alpha-cristobalite silica, (100) slab, 7.6 Å film by Tersoff (force field) -> surface energy γ 1.28 J/m² [expt.: SiO2 (phase not stated): mean surface energy 0.307 J/m² (silica)]
trigonal Co2NiSi6 [#164], (11-20) slab, 3.8 Å film by DFT-LDA (remark: doubtful: it includes the strain energy of another functional's geometry) -> surface energy γ 2.01 J/m²
hexagonal TiIn [#187], (11-20) slab, 9.3 Å film by PET-OMat-S (machine-learned potential) -> surface energy γ 0.96 J/m²
Al3InN4 [Cm], (010) surface, 8.0 Å film by vdW-DF-cx (remark: doubtful: it includes the strain energy of another functional's geometry) -> surface energy γ 2.24 J/m²
GaAl4As3Sb2 [R3m], (11-20) surface, 8.3 Å film by r²SCAN -> surface energy γ 0.65 J/m²
MnP-type nickel germanide, (010) slab, 5.2 Å film by vdW-DF-cx -> surface energy γ 1.84 J/m²
trigonal InAl2N2As [#156], (11-20) slab, 8.7 Å film by r2SCAN+D3(BJ) -> surface energy γ 0.74 J/m²
monoclinic TiVSi4 [#13], (001) slab, 11.5 Å film by GGA-PBE (remark: doubtful: it includes the strain energy of another functional's geometry) -> surface energy γ 1.95 J/m²
sphalerite-type cadmium selenide, (110) slab, 6.5 Å film by GGA-PBEsol (remark: doubtful: it includes the strain energy of another functional's geometry) -> surface energy γ 0.36 J/m²
tetragonal K5Sr2Bi3 [#139], (100) slab, 11.5 Å film by vdW-DF -> surface energy γ 0.42 J/m²
FeB-type titanium monosilicide, (100) slab, 6.5 Å film by PET-OMAD-S (machine-learned potential) -> surface energy γ 2.50 J/m²
cubic yttrium nitride [#225], (001) slab, 14.5 Å film by GGA-PBE (remark: doubtful: it includes the strain energy of another functional's geometry) -> surface energy γ 0.91 J/m²
Zr2SiGe [P21/m], (010) surface, 3.9 Å film by SevenNet-l3i5 (machine-learned potential) -> surface energy γ 1.71 J/m²
tetragonal hafnium oxide, (100) slab, 3.6 Å film by MACE-MPA-0+D3(BJ) (machine-learned potential) -> surface energy γ 1.25 J/m²
tetragonal Co2FeAl [#123], (110) slab, 4.0 Å film by GGA-PBEsol (remark: doubtful: it includes the strain energy of another functional's geometry) -> surface energy γ 2.68 J/m²
cuprostibite (dicopper antimonide), (001) slab, 18.4 Å film by r2SCAN+SOC (remark: doubtful: it includes the strain energy of another functional's geometry) -> surface energy γ 0.55 J/m²
TaNbP2 [Imm2], (100) surface, 5.0 Å film by GGA-PBE -> surface energy γ 2.70 J/m²
Fe3Co2Ni [Cmmm], (010) surface, 17.5 Å film by MEAM (force field) -> surface energy γ 2.27 J/m²
Sr2HfZrN4 [C2/m], (010) surface, 6.7 Å film by PET-OMAD-S (machine-learned potential) -> surface energy γ 1.43 J/m²
β-Ga2O3 [C2/m], (100) surface, 17.9 Å film by GGA-PBEsol -> surface energy γ 0.60 J/m²
cubic disilicon carbide [#227], (001) slab, 10.1 Å film by r²SCAN -> surface energy γ 0.57 J/m²
B1 scandium nitride, (001) slab, 4.5 Å film by GGA-PBEsol -> surface energy γ 1.34 J/m²
trigonal SrAl2Si2 [#164], (10-11) slab, 9.8 Å film by PET-OMAD-S (machine-learned potential) -> surface energy γ 1.02 J/m²
tetragonal gamma-lithium aluminate, (001) slab, 9.4 Å film by GGA-PBE -> surface energy γ 1.58 J/m²
tetragonal CoNiSi4 [#123], (101) slab, 9.2 Å film by MACE-MPA-0 (machine-learned potential) -> surface energy γ 1.33 J/m²
GeP3 [R-3m], (10-11) surface, 15.4 Å film by GGA-PBE (remark: doubtful: it includes the strain energy of another functional's geometry) -> surface energy γ 0.46 J/m²
tetragonal SrCaPBr [#123], (110) slab, 12.3 Å film by GGA-PBE (remark: doubtful: it includes the strain energy of another functional's geometry) -> surface energy γ 0.26 J/m²
cubic ordered Ta0.5Nb0.5Tc [#225], (110) slab, 6.8 Å film by LDA (VWN) (remark: doubtful: it includes the strain energy of another functional's geometry) -> surface energy γ 3.29 J/m²
hexagonal HCdOCl [#186], (11-20) slab, 9.1 Å film by r²SCAN -> surface energy γ 0.48 J/m²
rhombohedral strontium nitride fluoride [#166], (11-20) slab, 3.8 Å film by GGA-PBE -> surface energy γ 0.66 J/m²
monoclinic ordered Ga0.75Al0.25As [#8], (010) slab, 7.9 Å film by GGA-PBE (remark: doubtful: it includes the strain energy of another functional's geometry) -> surface energy γ 0.53 J/m²
tetragonal HfTaO4 [#123], (101) slab, 8.6 Å film by SevenNet-l3i5 (machine-learned potential) -> surface energy γ 0.93 J/m²